Simulation summary

compound, case, method, remark, "ΔE(stoichiometric → N-rich interface), with N taken from N2 at 0 K, uncorrected [eV per N added]"
short-circuited Pt(111)/wurtzite AlN(0001)/Pt(111) capacitor, "8 cation planes thick, fcc Pt strained to fit the film, abrupt single-domain model, with 2/3 N added for each outermost cation at its top interface, polarized toward the top interface", PBEsol with a finer k-mesh on r2SCAN+rVV10 geometries, not checked against measurements; an electrode reconstructed; an electrode reconstructed in the reference capacitor; includes any change in the interface's reconstruction, 0.97